Simulation summary

Formula	Symmetry	experiment	Theory	E above hull [meV/atom]	Mass density [g/cm3]
monoclinic vanadium(IV) oxide	Cc	VO2 (P21/c): density 4.65 g/cm³	r2SCAN+U	80	4.05